## Si(100)-(2×1), with one OH and one H on each dimer, and every OH on the same side of the row, surface O atom (bonded to 2 H; donating an H bond to F, donating an H bond to O; 1.0 Å above the adsorbate-free surface's top heavy atom) beside reacted XeF2 (split into Xe (with no bond to the surface) and 2 × F (on Si)), coverage 0.85 per nm²
r2SCAN+rVV10 results
remark: other products may be lower
r(O-H): 0.96 Å
H-to-acceptor separation in the H bond donated to oxygen: 2.21 Å
H-to-acceptor separation in the H bond donated to fluorine: 2.14 Å

## interstitial F in a non-crystalline In-Ga-Zn mixed oxide (In:Ga:Zn = 1:4:1 by moles of metal), EF − E_CBM = 0, Δμ = 0 with respect to ½F2
DD-PBE0 results
remark: a learned potential made the glass; not checked against measurements
σ(E_f) over sites, q = -1: 0.33 eV